First-principles data

TbNi2P2 (I4/mmm) / r2SCAN / principal EFG component V_zz at the Ni site 1.28 ×10²¹ V/m² / electric field gradient asymmetry η at the nickel nucleus 0.00 / magnitude of C_Q(Ni) 5.00 MHz / highest Ni NQR frequency 2.50 MHz / principal EFG component V_zz at the P site 6.45 ×10²¹ V/m² / electric field gradient asymmetry η at the phosphorus nucleus 0.00
FrK3Se2 (Pmc21) / r2SCAN+rVV10 / principal EFG component V_zz at the Fr site 14.2 ×10²¹ V/m² / electric field gradient asymmetry η at the francium nucleus 0.03
Ca6Sn2O (Fm-3m) / r2SCAN / principal EFG component V_zz at the Ca site -2.42 ×10²¹ V/m² / electric field gradient asymmetry η at the calcium nucleus 0.00 / magnitude of C_Q(Ca) 2.39 MHz / highest Ca NQR frequency 0.512 MHz / principal EFG component V_zz at the Sn site 0.00 ×10²¹ V/m² / principal EFG component V_zz at the O site 0.00 ×10²¹ V/m²
K2PdU3O12 (R-3m) / r2SCAN / principal EFG component V_zz at the K site -0.199 ×10²¹ V/m² / electric field gradient asymmetry η at the potassium nucleus 0.00 / magnitude of C_Q(K) 0.290 MHz / highest K NQR frequency 0.145 MHz / principal EFG component V_zz at the U site 16.5 ×10²¹ V/m² / electric field gradient asymmetry η at the uranium nucleus 0.18